First-principles data

Compound, Symmetry, System, Functional, Remark, ²⁷Al principal hyperfine constant A_ii (smallest in magnitude) [MHz], Principal ²⁷Al hyperfine coupling of second-largest magnitude [MHz], Principal ²⁷Al hyperfine coupling of largest magnitude [MHz]
α-alumina, "R-3c, rhombohedral", "Co atom occupying an Al lattice site, charge +1, spin 1/2, about C3 symmetry, nucleus: Al with 6 O at 1.83 to 2.01 Å, 2.64 Å from the atom with the most spin", HSE06 hybrid DFT, the isotropic part lacks core polarization, 5.94, 5.94, 10.6